Calculated properties

| formula | space group | functional | computed band gap [eV] |
|---|---|---|---|
| B3As2Sb | P3m1 | GW (G0W0@r²SCAN) | 1.3 |